First-principles data

- NbMo2(10-10) slab (P-3m1), 3.9 Å thin film: LDA (remark: doubtful: it includes the strain energy of another functional's geometry) surface energy 3.31 J/m²